Simulation summary

Compound, Symmetry, Functional, ΔHf [eV per atom]
SrPt3, R-3m, DFT (r2SCAN), -0.78